First-principles data

[GGA-PBEsol] NiGeO₃ (R3̄), (112̄0) surface plane, slab thickness = 7.4 Å: calculated band gap E_g = 0.53 eV